We ran DFT-r2SCAN on hexagonal GdInO3 (temperature: 400) (remark: without scattering by spins) and found that its lattice thermal conductivity in its best direction at 400 K by the Boltzmann equation in r2SCAN is 9.66 W/(m K), its mean lattice thermal conductivity with one isotope of each element at 400 K by the Boltzmann equation in r2SCAN is 9.00 W/(m K), its lattice thermal conductivity along a at 400 K by the Boltzmann equation in r2SCAN is 8.49 W/(m K), its lattice thermal conductivity along b at 400 K by the Boltzmann equation in r2SCAN is 8.49 W/(m K) and its lattice thermal conductivity along c at 400 K by the Boltzmann equation in r2SCAN is 9.66 W/(m K).